Calculated properties

orthorhombic LaRuSn2 intermetallic (Cmcm, orthorhombic) was studied in r²SCAN, where its mean Bader charge on lanthanum atoms equals 1.44 e, its mean Bader charge on ruthenium atoms equals -1.03 e and its mean Bader charge on tin atoms equals -0.20 e.

monoclinic sodium indium gallium oxide Na2InGaO4 (P2/m, monoclinic) was studied in r²SCAN, where its mean Bader charge on sodium atoms equals 0.86 e, its mean Bader charge on indium atoms equals 1.88 e, its mean Bader charge on gallium atoms equals 1.92 e and its mean Bader charge on oxygen atoms equals -1.38 e.

tetragonal calcium silver magnesium fluoride CaAgMgF6 (P4_2nm, tetragonal) was studied in r²SCAN, where its mean Bader charge on silver atoms equals 1.30 e, its mean Bader charge on calcium atoms equals 1.69 e, its mean Bader charge on magnesium atoms equals 1.80 e and its mean Bader charge on fluorine atoms equals -0.80 e.

orthorhombic tantalum manganese silicide TaMnSi (Pnma, orthorhombic) was studied in r²SCAN, where its mean Bader charge on tantalum atoms equals 1.08 e, its mean Bader charge on manganese atoms equals 0.07 e and its mean Bader charge on silicon atoms equals -1.15 e.

Within r²SCAN, monoclinic AgGaAl2 intermetallic (C2/c, monoclinic) is found to have a mean Bader charge on silver atoms of -0.87 e, a mean Bader charge on gallium atoms of -0.56 e and a mean Bader charge on aluminum atoms of 0.71 e.

Within r²SCAN, monoclinic calcium copper silicide Ca2CuSi2 (C2/m, monoclinic) is found to have a mean Bader charge on calcium atoms of 1.35 e, a mean Bader charge on copper atoms of -0.46 e and a mean Bader charge on silicon atoms of -1.12 e.

Within r2SCAN+rVV10, triclinic C15H9NO2 (P-1, triclinic) is found to have a mean Bader charge on carbon atoms of 0.19 e, a mean Bader charge on hydrogen atoms of 0.07 e, a mean Bader charge on oxygen atoms of -1.13 e and a mean Bader charge on nitrogen atoms of -1.26 e.

Within r²SCAN, orthorhombic LiYSiO4 (Pnma, orthorhombic) is found to have a mean Bader charge on lithium atoms of 0.91 e, a mean Bader charge on yttrium atoms of 2.30 e, a mean Bader charge on silicon atoms of 3.30 e and a mean Bader charge on oxygen atoms of -1.63 e.

Within r²SCAN, monoclinic FrBi(CO3)2 (C2/c, monoclinic) is found to have a mean Bader charge on francium atoms of 0.92 e, a mean Bader charge on bismuth atoms of 2.11 e, a mean Bader charge on carbon atoms of 2.32 e and a mean Bader charge on oxygen atoms of -1.28 e.

Within r²SCAN, tetragonal calcium yttrium manganese germanide CaYMn4Ge4 (P4/mmm, tetragonal) is found to have a mean Bader charge on calcium atoms of 1.42 e, a mean Bader charge on yttrium atoms of 1.70 e, a mean Bader charge on manganese atoms of 0.42 e and a mean Bader charge on germanium atoms of -1.20 e.

half-Heusler LiAlSi was studied in r²SCAN, where its mean Bader charge on lithium atoms equals 0.86 e, its mean Bader charge on aluminum atoms equals 1.75 e and its mean Bader charge on silicon atoms equals -2.60 e.

Zr2CrPd (P4/mmm) was studied in r²SCAN, where its mean Bader charge on zirconium atoms equals 1.14 e, its mean Bader charge on chromium atoms equals -0.87 e and its mean Bader charge on palladium atoms equals -1.42 e.

Within r²SCAN, Hf3CPN (P-3m1) is found to have a mean Bader charge on hafnium atoms of 1.92 e, a mean Bader charge on carbon atoms of -2.16 e, a mean Bader charge on phosphorus atoms of -1.61 e and a mean Bader charge on nitrogen atoms of -2.00 e.

Within r²SCAN, tetragonal VMn3Co4 intermetallic (I4/mmm, tetragonal) is found to have a mean Bader charge on vanadium atoms of 1.04 e, a mean Bader charge on manganese atoms of 0.43 e and a mean Bader charge on cobalt atoms of -0.58 e.

tetragonal strontium chromium rhodium oxide Sr8CrRh3O16 (I-42m, tetragonal) was studied in r²SCAN, where its mean Bader charge on strontium atoms equals 1.59 e, its mean Bader charge on chromium atoms equals 2.02 e, its mean Bader charge on rhodium atoms equals 1.60 e and its mean Bader charge on oxygen atoms equals -1.22 e.

WB4 (P63/mmc) was studied in r²SCAN, where its mean Bader charge on tungsten atoms equals 1.01 e and its mean Bader charge on boron atoms equals -0.25 e.